Simulation summary

amorphous InGaZnO$_4$ generated with a cooling rate of 270 K/ps, O atom (neighbours Ga at 1.84 Å (which has 4 O), Zn at 2.02 Å (4 O), In at 2.03 Å (4 O); 3.01 Å from the defect) at an O vacancy (charge 0; the missing O was bonded to 1 In and 2 Zn; nearest metals Zn at 1.7 Å, Zn at 1.7 Å, In at 2.5 Å, Ga at 3.6 Å and Zn at 3.6 Å), broadened by 1 eV, energy scale aligned to the experimental peak of ZnO by LAK with a full core hole on r2SCAN geometries (remark: such values missed their lab check; a learned potential made the glass) → peak energy of the O K-edge absorption (5th of 5 peaks) 545.6 eV